Simulation summary

According to r2SCAN molecular dynamics, the recoil ejection of ZrCl from the surface of (-111) surface of monoclinic ZrO2, originally clean, then Cl-substituted (O replaced by 2 Cl, 3.0 per nm²) (21.91 eV recoil along the outward surface normal applied to ZrCl as a unit, bridging ligands included, 4 Zr-O, 1 Zr-Cl and 1 Cl-Zr surface bonds, Zr 2.35 Å beneath the topmost atom, 1.33 nm² supercell, T = 0 K, single MD trajectory, fragment taken as the kicked atoms with any ligands carried along, less any that detached) has a departing fragment's kinetic energy normal to the surface at 89.89 fs of 3.28 eV, a departing fragment's kinetic energy normal to the surface at 112.39 fs of 3.31 eV, a departing fragment's kinetic energy normal to the surface at 136.26 fs of 1.57 eV, a departing fragment's kinetic energy normal to the surface at 173.95 fs of 0.85 eV, a departing fragment's kinetic energy normal to the surface at 224.61 fs of 0.28 eV and a departing fragment's kinetic energy normal to the surface at 302.43 fs of 0.27 eV.
According to r2SCAN molecular dynamics, the recoil ejection of Hf from the surface of rearranged form of bare monoclinic HfO2(001), then modified (O replaced by S: 0.9 per nm²) (kick along the outward normal to the Hf atom, which has 5 Hf-O and 1 Hf-S bonds to the surface and lies 0.88 Å below the highest atom, 1.06 nm² cell at 0 K, one trajectory after a recoil of 15.38 eV, the departing fragment being the kicked atoms with any ligands that hung on them, less any that have broken away) (remark: may be off, as the trajectory didn't conserve energy well) has a departing fragment's kinetic energy normal to the surface at 131.11 fs of 1.55 eV, a departing fragment's kinetic energy normal to the surface at 172.74 fs of 1.10 eV, a departing fragment's kinetic energy normal to the surface at 219.7 fs of 0.92 eV and a departing fragment's kinetic energy normal to the surface at 269.36 fs of 1.04 eV.